Simulation summary

compound, space group, system, theory, remark, result
reaction Ru(PhEt)(chd)* → Ru(cyclo[CH2CHCHCHCHCH])(PhEt)* + H* on Ru(0001), -, "PhEt: ethylbenzene, chd: 1,3-cyclohexadiene", harmonic transition-state theory on RPBE//rev-vdW-DF2, -, log10 of the backward rate constant in site⁻¹ s⁻¹ at 300 °C and unit coverages 0.7; log10 of the reaction probability per incident gas molecule at 300 °C -11.8
amorphous InGaZnO₄ quenched at 270 K/ps, -, "O atom (neighbours Ga at 1.89 Å (which has 3 O), Zn at 2.03 Å (4 O), Ga at 2.10 Å (5 O), In at 2.28 Å (6 O); 2.68 Å from the defect) at an O vacancy (charge +1; the missing O was bonded to 1 In, 1 Ga and 2 Zn; nearest metals Ga at 1.7 Å, In at 2.4 Å, Zn at 2.4 Å, Zn at 2.9 Å and Zn at 3.4 Å)", DFT (r2SCAN), not checked against measurements; a learned potential made the glass; the structure isn't a minimum in HSE06; this form is never the stable one in HSE06, Fermi contact coupling A_iso of ¹⁷O -44.2 MHz; smallest-magnitude principal value of the ¹⁷O hyperfine tensor -34.6 MHz; principal ¹⁷O HFCC (middle in magnitude) -34.9 MHz; largest-magnitude principal component of the oxygen-17 hyperfine interaction -63.2 MHz
palladium, "Fm3̄m, #225", "interstitial O, lowest-energy site, O coordinated by 4 Pd, O from H₂O with H₂ released", DFT (r2SCAN), "this method missed its lab check on heats of solution; run without spin, though r2SCAN would give the crystal moments", E_sol (no ZPE) 3.02 eV; ZPE-corrected solution energy 2.81 eV
amorphous HfO₂ with 6.7 OH/nm², -, "tetrakis(ethylmethylamido)hafnium adsorbed on a full inhibitor layer of bis(dimethylamino)dimethylsilane (bound by SiMe2(NMe2)2 + H* → SiC4H12N* + C2H7N; 1.7 per nm²), less one molecule per cell,, supercell area of 1.19 nm²", rev-vdW-DF2//r2SCAN+rVV10, not checked against measurements; crowded by its periodic images; one patch of a glass that a learned potential made, "adsorption energy for molecular (undissociated) adsorption, negative if favorable -1.26 eV"